Computed values

- reaction Ni(CH3C(O)CHC(CH2)O)(acac)* → Ni(acac)* + CH3C(O)CHC(CH2)O* on Al-terminated NiAl(100), acac: acetylacetonate: rev-vdW-DF2 (remark: the barrier may be far too high, as the path may not begin at the reactant's lowest pose) stretched Ni-O bond length in the TS geometry (bond breaking) 2.73 Å, imaginary frequency of the transition state (magnitude, rigid slab) 65 cm^-1, net Bader charge on the adsorbate in the activated complex -5.14 e, E_ZPE(TS) − E_ZPE(IS) 0.01 eV